HfO$_2$:Nb,Sr with a 3-fold V$_O$ beside both dopants (Δμ(O) = −1 eV) by r²SCAN (Freysoldt) => first-electron trap depth 1.86 eV, defect correlation energy U 0.527 eV, E$_{bind}$ 2.25 eV